DFT results

Within a collision-limit estimate on r2SCAN-D4//PBE0-D3(BJ), the gas-phase reaction AlCl3(NMe3) → AlCl3 + NMe3 (remark: not checked against measurements) is found to have a log₁₀ of the upper-bound high-pressure-limit rate coefficient in s⁻¹ at 200 °C of -0.9, a log₁₀ of the upper-bound high-pressure-limit rate coefficient in s⁻¹ at 300 °C of 2.6 and a log₁₀ of the upper-bound high-pressure-limit rate coefficient in s⁻¹ at 400 °C of 4.9. Within ωB97M-V//ωB97X-D3(BJ), the gas-phase dissociation ReS2⁻ → ReS⁻ + S (remark: not checked against measurements) is found to have a dissociation energy at 0 K of 5.50 eV. Within r2SCAN meta-GGA, an In atom (with a share of the trapped electrons; neighbours O at 2.11, 2.16 and 2.34 Å; nearest metal Ga at 2.62 Å; 1.58 Å from the defect) at an O vacancy (charge 0; the missing O was bonded to 1 In, 1 Ga and 1 Zn; nearest metals In at 1.6 Å, Ga at 1.6 Å, Zn at 2.7 Å, Zn at 3.1 Å and Ga at 3.4 Å) in a-InGaZnO4 (remark: such values missed their lab check, which had only other elements; a learned potential made the glass; the sign means little, as η is near 1) is found to have a QCC C_Q for In-115 of 406 MHz and an asymmetry parameter of the nuclear quadrupole interaction of 0.95. An O atom (neighbours Ga at 1.87 Å (which has 4 O), Zn at 1.98 Å (4 O), Ga at 2.21 Å (4 O), Zn at 2.21 Å (4 O), Zn at 2.49 Å (5 O); 2.88 Å from the defect) at an O vacancy (charge +1; the missing O was bonded to 1 Ga and 2 Zn; nearest metals Zn at 1.8 Å, Ga at 1.8 Å, Ga at 2.8 Å, Zn at 2.9 Å and Zn at 3.4 Å) in a-In–Ga–Zn–O with cation ratio In:Ga:Zn = 1:3:6 was studied in HSE06 on r2SCAN geometries (remark: not checked against measurements; a learned potential made the glass; it may ionize in a larger cell; this form is never the stable one in HSE06), where its Fermi contact coupling A_iso of ¹⁷O equals -70.1 MHz, its principal ¹⁷O hyperfine coupling constant of smallest magnitude equals -63.5 MHz, its principal ¹⁷O hyperfine coupling constant of intermediate magnitude equals -63.8 MHz and its principal value of A(¹⁷O) with the largest magnitude equals -83.0 MHz. initially clean AlN(10-10) with 6.5 adsorbed HF molecules per nm² (periodic surface cell, 0.93 nm² in area) was studied in r2SCAN+rVV10, where its Bader charge state (average net charge) of newly added H attached to 1 N equals 0.43 e and its mean H-N bond length for added H bonded to 1 N equals 1.027 Å. the elementary step cyclo[CH2CH2CH2CH2CH2CH2CH2CH]* → cyclo[CH2CH2CH2CH2CH2CH2CHCH]* + H* on the Ru(0001) surface was studied in optB88-vdW//rev-vdW-DF2 (remark: the same calculation in rev-vdW-DF2 missed its lab check), where its energy barrier for the surface reaction from the adsorbed initial state equals 0.22 eV. Within LAK + defect scattering theory, a B substitutional on Si in TaSi2 (space group P6_222, #180) (remark: not checked against measurements) is found to have a Tr(Δρ_0)/(3c) (c → 0) of 5.03 μΩ cm per at.%. Within optB88-vdW//r2SCAN+rVV10, tetrakis(dimethylamido)molybdenum adsorbed on a full inhibitor layer of butanethiol (bound by BuSH → C4H9S* + ½ H2; 5.6 per nm²), less one molecule per cell, on pristine TiN(100) (1.78 nm² of surface per supercell) (remark: not checked against measurements; its electronic state is in doubt; the reference layer relaxed to a lower form) is found to have a ΔE_ads for the molecularly adsorbed state (negative = stable) of -0.95 eV. H2O on the (0001) surface of cobalt was studied in r2SCAN+rVV10//rev-vdW-DF2 (remark: the same calculation in rev-vdW-DF2 missed its lab check), where its E_ad (negative = bound) equals -0.55 eV. A B substitutional on O in rutile GeO2 was studied in r2SCAN with HSE06 band edges (remark: an unsure finite-size correction; a charge may not be stable), where its ZPL for capture of a valence-band hole (initial charge state +3) equals 1.93 eV, its relaxation energy E_rel (hole capture, initial charge +3) equals 2.31 eV, its ⟨ħω⟩ (h⁺ capture, initial q = +3) equals 38 meV, its lower bound on the Huang–Rhys factor S for hole capture in charge state +3 equals 60.4 and its classical activation barrier to radiationless hole capture at a centre of charge +3 equals 0.02 eV. Hf2S (space group P6_3/mmc, #194) was studied in r2SCAN meta-GGA, where its a-axis lattice constant equals 3.380 Å and its c lattice constant equals 11.750 Å. As measured, it has a = 3.374, c = 11.788 Å (hexagonal). The Ti_Mo + H_i defect complex in Mo (space group Im-3m, #229) (supercell of 108 sites, pair distance 2.81 Å, 2 shared host neighbours, H with 4 neighbouring Mo) was studied in r2SCAN meta-GGA, where its shortest H-Mo interatomic distance equals 1.82 Å. wurtzite-type Al0.75Sc0.25N with lanthanum substituted on 16.7% of the cation sites (film orientation (0001), 0% biaxial strain, single quasi-random Al28Sc12La8N48 supercell, mono-domain) was studied in r2SCAN+rVV10 (remark: this method missed its lab check), where its substrate-clamped piezoelectric constant d33,f in the out-of-plane direction equals 9.24 pm/V. Within detailed balance with unit sticking on optB88-vdW//rev-vdW-DF2, SiH3Cl adspecies on the Si-terminated (011) surface of PtSi (cell axes b < a < c) (remark: the same calculation in rev-vdW-DF2 missed its lab check on binding energies) is found to have a log10 of the desorption rate constant in s⁻¹ at 200 °C of 11.2, a log10 of the desorption rate constant in s⁻¹ at 300 °C of 11.8 and a log10 of the desorption rate constant in s⁻¹ at 400 °C of 12.1. The reaction O-H* + Hf(OtBu)4 → O-Hf(OtBu)3* + tBuOH (Hf(OtBu)4 = tetrakis(tert-butoxo)hafnium) at a full inhibitor layer of acetylacetone (enol) (bound by Hacac + OH* → C5H7O2* + H2O; 3.3 per nm²), less one molecule per cell, on amorphous HfO2 with 6.7 OH/nm² (A = 1.19 nm², P = 10 Pa) was studied in transition-state theory on optB88-vdW//r2SCAN+rVV10 (remark: not checked against measurements; a surface atom is drawn up, over an unknown barrier; an unconfirmed saddle; crowded by its periodic images; one patch of a glass that a learned potential made; with estimated vibrations), where its Arrhenius activation energy of the surface reaction starting from the adsorbed state at 250 °C equals 1.75 eV and its log10 k_fwd (k_fwd in s⁻¹, adsorbed reactant) at 250 °C equals -8.1. tin vacancy in free-standing single-layer SnO was studied in HSE06 hybrid DFT (remark: such sites, shapes and spins missed their lab check), where its total spin magnetisation (q = +2) equals 0.0 μ_B, its total spin magnetisation (q = +1) equals 1 μ_B, its total spin magnetisation (q = 0) equals 0.0 μ_B, its total spin magnetisation (q = -1) equals 1 μ_B and its total spin magnetisation (q = -2) equals 0.0 μ_B.